Simulation summary

Si vacancy with added H near the interface of nitrided SiO2 on 4H-SiC(11-20), Δz = 2.2 Å into 4H-SiC from interface 1; HISS (remark: one site in one model; a broken-symmetry spin state; not checked against measurements); binding energy (positive if bound) relative to a free H atom (charge -1 before and after): 4.44 eV
N_O + H near the interface of amorphous Al2O3 on amorphous InGaZnO4, d_int = 2.7 Å (in a-Al2O3, from interface #1); HSE06 (remark: one site in one model; includes a wider rearrangement of the stack; the passivant doesn't stay bonded at the defect; not checked against measurements); binding energy (positive if bound) relative to a free H atom (charge +3 before and after): 3.70 eV; binding energy (positive if bound) relative to a free H atom (charge +2 before and after): 3.14 eV